r2SCAN+rVV10 predicts that the reaction N-H* + MoOCl4 → N-MoCl4(OH)* on α-cristobalite SiO₂(101) surface with 4.9 NH₂ groups per nm² (slab cell with a surface area of 1.63 nm²) (remark: other bonds change too; the saddle may be that of another motion; the slab has a lower form; the surface is metastable, as it has a lower form) has a QTAIM charge of the reacting Mo atom at the transition state of 2.45 e and a QTAIM charge of the reacting O atom at the transition state of -1.00 e.

r2SCAN+rVV10 predicts that the reaction Mo(cht)(CO)3 → Mo(cht)(CO)2* + CO* (and then CO leaves to the gas; Mo(cht)(CO)3 = tricarbonyl(cycloheptatriene)molybdenum) at a full inhibitor layer of acetylacetone (enol) (bound by Hacac → C5H7O2* + ½ H2; 3.4 per nm²), less one molecule per cell, on bare TiN(100) slab (slab cell with a surface area of 1.78 nm²) (remark: a spectator ligand has slipped on or left its metal) has a QTAIM charge of the reacting Mo atom at the transition state of 1.33 e and a QTAIM charge of the reacting C atom at the transition state of 0.69 e.